formula	symmetry	method	static dielectric constant κ
Li₂VO₉S₂	I4cm, no. 108	r2SCAN+U and HSE06	5.2
CrF3	P4/mbm	r2SCAN+U and HSE06	5.2
BaBi2F12	P-1	r2SCAN and r2SCAN+rVV10	7.1
W₂BaTeO₉	P2₁, no. 4	r2SCAN	19.1
IrBiY₂O₈	Cmmm, no. 65	r2SCAN and HSE06	18.2
GeSiS4	I-4	r2SCAN	7.6
Gd3Bi5O12	I-43m	r2SCAN and HSE06	18.4
CrCaSrF₇	Pnma, no. 62	r2SCAN+U and HSE06	6.5
Lu₄Ba₃O₉	R3, no. 146	r2SCAN	27.9
Au₃Rb₃Sb₂	R3̄m, no. 166	r2SCAN and r2SCAN+rVV10	13.5
luzonite-type Ga₃InN₄	-	r2SCAN	11.0
RuSbAs	Pmn2₁, no. 31	r2SCAN	34.2
Sb₂SeS₂	R3̄m, no. 166	r2SCAN and r2SCAN+rVV10	194.0
SnPtTh	F4̄3m, no. 216	r2SCAN	24.4
Mn₃FeP₄O₁₆	Pm, no. 6	r2SCAN+U and HSE06	9.2
InRh₂Nb₂Sb	I4̄2d, no. 122	r2SCAN	32.6
Ba2AgSb	Fm-3m	r2SCAN and r2SCAN+rVV10	34.4
CrZrNbO6	P42nm	r2SCAN+U and HSE06	32.0
HfLa₂O₅	Cmcm, no. 63	r2SCAN	15.2
ilmenite-type LiAsO3	R-3	r2SCAN	10.1
CrPSe2S2	C2/m	r2SCAN+rVV10 and HSE06	8.5
Ba₃TeS₂	P3̄m1, no. 164	r2SCAN and r2SCAN+rVV10	12.5
K2Cr2O7	C2/c	r2SCAN	6.4
TiNaRb₂F₆	Immm, no. 71	r2SCAN+U and HSE06	6.5
AlInZnTe₄	I4̄, no. 82	r2SCAN and r2SCAN+rVV10	10.7
SrCu2O4	I41/a	r2SCAN	11.3
Ag₂SrS₂	P3̄m1, no. 164	r2SCAN	14.0
NaSm3SiS7	P63	r2SCAN	15.2
Ba3Cu2O5	Immm	r2SCAN and HSE06	15.1
Ta₂Mn₂Mg₂O₉	P3̄c1, no. 165	r2SCAN+U and HSE06	13.9
AlMnBaF₇	C2/c, no. 15	r2SCAN+U and HSE06	11.4
SrDy2O4	Pnma	r2SCAN	19.0